Computed values

Crystal	Symmetry	Theory	Elastic shear modulus [GPa]	Young's modulus of elasticity [GPa]
cubic RbKW2O6	Fm-3m, no. 225	DFT (r2SCAN)	140	348